SrMgCd2 (No. 225); r²SCAN; solar absorptance αs (flat surface) 28 %; plasmonic FOM (−Re ε/Im ε) at 300 nm 0.64; 300 nm reflectivity 50 %; visible light transmittance of a film 10 nm thick 40 %
MgTi4N5 (No. 71); r²SCAN; solar absorptance αs (flat surface) 43 %; plasmonic FOM (−Re ε/Im ε) at 633 nm 0.86; 633 nm reflectivity 49 %; visible light transmittance of a film 10 nm thick 73 %; reflectivity difference ΔR between polarisations at λ = 633 nm 25 points; ωp,mid/ωp,max (principal values) 0.83